First-principles data

Compound, Space group, Case, Method, Remark, Result
MnCo intermetallic, "P4/mmm, no. 123", -, r²SCAN, -, bulk modulus 148 GPa
Y4NS3, "I4/mmm, no. 139", -, r²SCAN, -, density 4.91 g/cm³; energy above competing phases 99 meV/atom; cohesive energy 5.86 eV/atom; states at Fermi level 0.34 per eV per atom
rutile SnO2, -, Ga in an interstitial position, a hydrogen-like model (on r2SCAN's band mass), a hydrogen-like estimate, "defect's donor level, below the conduction-band bottom 0.03 eV; defect's deepest level, from the nearer band edge 0.22 eV"
CoNiSi4 (cobalt nickel silicide), "P4/mmm, no. 123", dilute As impurity, r²SCAN, -, heat of solution of As 0.75 eV; heat of solution of As at saturation 0.92 eV; change of volume by one atom of As 3.8 Å³; excess of the heat at saturation over that from the element 0.17 eV